Calculated properties

## α-quartz SiO2(0001) with 9.7 F per nm², etch step (*O)SiF3 + CF2(g) → SiF3-CF2-*O (CF2 inserting into the Si-O back bond; once the site has reacted with 1 HF), 1.44 nm² cell
HSE06-D3(BJ)//r²SCAN+rVV10 results
remark: one edge is a state of the slab's back
calculated gap of the thin slab with its surface states (before the step): 7.74 eV
highest occupied level of the slab (before the step, relative to vacuum): -10.19 eV
lowest unoccupied level of the slab (before the step, relative to vacuum): -2.46 eV
calculated gap of the thin slab with its surface states (at the transition state): 6.97 eV
calculated gap of the thin slab with its surface states (with the products adsorbed): 7.35 eV

## hydrogen-terminated silicon (111) with one Si-H bond per top-layer atom, etch step (*Si)SiBr3 + HCl(g) → *SiH + SiBr3Cl(g) (HCl breaking the last Si-Si back bond), 1.15 nm² cell
r²SCAN+rVV10 results
remark: its k-points omit Γ, so the gap may be too wide
calculated gap of the thin slab with its surface states (before the step): 1.43 eV
calculated gap of the thin slab with its surface states (at the transition state): 1.24 eV
calculated gap of the thin slab with its surface states (after the step, with any gaseous product gone): 1.43 eV